First-principles data

* CsCl-type PdMg [Pm$\bar{3}$m]: LDA (VWN) D(E) averaged from about 0.2 eV below to about 0.2 eV above E$_{F}$ 0.460 states/eV per atom, average v$_{F}$ 7.906 10⁵ m/s
* stishovite (silica) [P4$_{2}$/mnm]: PET-MAD-S 1.6 (machine-learned potential) relative total energy (Pna21 phase taken as zero) 138.3 meV/atom
* TiSi (titanium monosilicide) [Cmmm]: r2SCAN meta-GGA D(E) averaged from about 0.2 eV below to about 0.2 eV above E$_{F}$ 0.511 states/eV per atom
* ScGe$_{2}$SbTe$_{5}$ [P3m1]: DFT (PBEsol) direction-averaged hole mass m$_{h}$ (harmonic mean) 0.109 mₑ
* Ba$_{2}$TiNbO$_{6}$ [P4/mmm], on the lattice of Sr2TiNbO6: DFT (PBEsol) (remark: doubtful: the k-mesh, or the interpolation on it, may be too coarse) D(E) averaged from about 0.2 eV below to about 0.2 eV above E$_{F}$ 0.183 states/eV per atom
* Sr$_{2}$LaTaO$_{6}$ [P4/mmm]: r2SCAN meta-GGA formation energy -3.03 eV per atom
* ordered Sn$_{0.25}$Si$_{0.75}$ [P3m1], +1.6% uniaxial strain along [11-20], other dimensions held: GFN1-xTB (tight binding) (remark: without LO-TO splitting) maximum zone-center phonon frequency (no LO-TO splitting) 439 cm^-1
* Ti$_{2}$InN [P6$_{3}$/mmc], at 3 GPa: DFT (PBEsol) theoretical energy band gap 0.00 eV; vs expt.: Ti2InN (Cr2AlC type, P63/mmc) at ambient pressure: band gap = 0 eV (a metal, no gap)
* Mo$_{6}$Cu$_{7}$ [R$\bar{3}$m], +2% biaxial strain in the (0001) plane: EAM (force field) V/N 14.3 Å³/atom
* ordered Ta$_{0.5}$Nb$_{0.5}$Bi [Cm]: r2SCAN meta-GGA formation energy 0.41 eV per atom
* SiCO$_{4}$ [P6$_{3}$mc]: rSCAN (remark: doubtful: it includes the strain energy of another functional's geometry) formation energy -1.82 eV per atom
* rutile tungsten dioxide, +3% biaxial strain in the (001) plane, other dimensions held: DFT-LDA avg. NN distance r$_{NN}$ 2.015 Å, shortest center-to-vertex distance in the W coordination polyhedron 2.015 Å, maximum distance from W to its first-shell neighbors 2.068 Å